Calculated properties

When hexagonal close-packed Ru(11-20) with one O adsorbate per cell (surface area per cell: 80 Å²) is calculated with r2SCAN (remark: not checked against measurements), the fraction of reflected electrons that keep their in-plane wavevector is 0.68 and the fraction of electrons reflected into another band is 0.48.